Compound	Space group	System	Method	Remark	Energy of formation [eV]
ordered Cd0.4Zn0.6Te	Cm	neutral V_Te defect (site 4 of 5), 30-atom supercell, referenced to the pure elements	BEEF-vdW	doubtful: it includes the strain energy of another functional's geometry	2.31